Calculated properties

Task: estimate the HSE result for a Hf substitutional on Zn in ZnTe (zinc telluride) (1 in 16) (remark: doubtful: it includes the strain energy of another functional's geometry).
Answer: ΔE_sub 1.95 eV

Task: estimate the r²SCAN result for a neutral Al monovacancy (3-fold site) in Al3LuC3 (P6_3/mmc) (56-atom cell, from the pure elements).
Answer: formation energy 5.50 eV

Q: What does r2SCAN+rVV10 give for the Co2Sc (10-10) surface (P6_3/mmc) (4.1 Å film) (remark: doubtful)?
A: The density of states N(E) averaged over approximately E_F ± 0.2 eV is 0.570 states/eV per atom.

Q: What does r²SCAN give for the (001) surface of VSn (I4/mmm) (14.8 Å film)?
A: The calculated bandgap is 0.00 eV.

Q: What does HSE give for the SnAg2Se3 (010) surface (Imm2) (12.6 Å film) (remark: doubtful)?
A: The calculated bandgap is 0.41 eV.
Measurements on bulk SnAg2Se3 (phase not stated) find a band gap of 0.81 eV (293 K, photoelectric gap, photoconductivity).

Q: What does r2SCAN+D3(BJ) give for a Br substitutional on Se (next to 3 In) in ordered In0.75Ga0.25Se0.5S0.5 (Pm) (12.5% Br)?
A: The calculated largest energy gap near the Fermi level is 1.018 eV and the calculated E_LUMO − E_HOMO is 0.000 eV.

Task: estimate the GGA-PBEsol result for the (100) surface of Pt8Ge (I4/mmm) (4.1 Å film).
Answer: calculated bandgap 0.00 eV

Q: What does r2SCAN+D3(BJ)-ATM give for a S substitutional on Br in Rb2SeBr4 (I4/mmm) (1 in 16)?
A: The calculated E_LUMO − E_HOMO is 0.604 eV.

Q: What does optB86b-vdW give for a Hf substitutional on Cu in wurtzite-stannite Cu2MgSiS4 (1 in 8) (remark: doubtful: differences from other cells or methods may come from unequal k-meshes, smearings or other settings)?
A: The maximum local spin moment is 0.407 μB.

Q: What does HSE give for the ordered In0.25Al0.75Sb (11-20) surface (R3m) (6.6 Å film)?
A: The ⟨d_NN⟩ is 2.681 Å, the film thickness measured between the outermost atomic centers is 5.226 Å and the closest atom–atom distance is 2.643 Å.

Task: estimate the HSE result for Nb2TaAs (I-4).
Answer: calculated bandgap 0.00 eV

Q: What does N12-SX give for CuBaSb (P6_3/mmc) (remark: doubtful: the gap is so narrow that the bands may be crossed or inverted)?
A: The calculated smallest direct gap is 0.566 eV.